Calculated properties

## a-InGaZnO₄ model prepared by cooling at 270 K/ps, Ga atom (bonded to 4 O; 3.26 Å from the defect) at an O vacancy holding one H (charge -1; as H on metal; the missing O was bonded to 1 In, 1 Ga and 1 Zn; nearest metals Zn at 1.5 Å, Ga at 2.0 Å, In at 2.8 Å, In at 3.2 Å and Ga at 3.3 Å)
r²SCAN results
remark: such values missed their lab check; a learned potential made the glass; it may ionize in a larger cell; metals trap two of the electrons, and in HSE06 such forms are almost never as stable as charge +1; the sign means little, as η is near 1
quadrupole coupling C_Q of ⁷¹Ga: 9.4 MHz
field-gradient asymmetry η: 0.93

## low-cristobalite SiO₂ (101) facet terminated by single silanols at 4.9/nm², surface O atom (bonded to Si, and to Zr of the adsorbate; 0.4 Å below the adsorbate-free surface's top heavy atom) beside the adsorbed product of the step O-H* + Zr(NEtMe)4 → O-Zr(NEtMe)3* + HNEtMe, 0.61 nm⁻² coverage
PBEsol ΔSCF on r2SCAN+rVV10 geometries results
remark: its lab check passed, but had no case like this; the product may have lower forms
core-level O 1s binding energy (from the vacuum level of the adsorbate-free surface, calibrated to one measured line): 536.22 eV
core-level O 1s binding-energy shift (relative to the substrate's own line): -1.72 eV